Computed values

ordered Ga0.5Al0.5P0.75As0.25 in Amm2, no. 38, [010] axis strained uniaxially by -2.4% | HSE06@PBE | calculated band gap: 1.93 eV
Al3PAs2 in I-4m2, no. 119 | DFT-PBEsol | transverse speed of sound in a polycrystal: 3.554 km/s | elastic Debye temperature: 419.8 K
LuIr3B2 in P6/mmm, no. 191 | DFT-PBEsol (remark: doubtful) | density of states within about 0.2 eV of the Fermi level: 0.322 states/eV per atom
antifluorite K2Te | DFT-r2SCAN | calculated smallest direct gap: 2.638 eV
ordered Ta0.5Nb0.5NiAl2 in Cm, no. 8 | RPBE | density of states within about 0.2 eV of the Fermi level: 0.792 states/eV per atom
Cr3TlB4 in Pmmm, no. 47 | DFT (LDA) | magnetic moment: 0.07 μB per atom
AgAuSn6Bi2 in P2, no. 3 | DFT-PBEsol | mean distance from the Ag site to its 8 nearest neighbours: 2.919 Å
Sr2CaO3 in P-3m1, no. 164, under biaxial strain of +1.2% in the (0001) plane | SevenNet-0 (machine-learned potential) | energy relative to the unstrained cell: 2.574 meV/atom | mean in-plane stress, positive in tension: 2.068 GPa
WCrO6 in P4/mmm, no. 123 | DFT-r2SCAN | density of states within about 0.2 eV of the Fermi level: 0.400 states/eV per atom
Si2CGe in P3m1, no. 156, under biaxial strain of +1% in the (10-10) plane | GFN1-xTB (tight binding) | density of states within about 0.2 eV of the Fermi level: 0.057 states/eV per atom | energy relative to the unstrained cell: 2.495 meV/atom | mean in-plane stress, positive in tension: 2.380 GPa
ordered MoS0.5SeTe0.5 in P21/m, no. 11 | PBE+D3(BJ) | calculated smallest direct gap: 1.190 eV
ordered Zr0.25Ti0.75O2 in Cm, no. 8, 20 GPa | CHGNet 0.3.0 (machine-learned potential) | volume: 10.6 Å³ per atom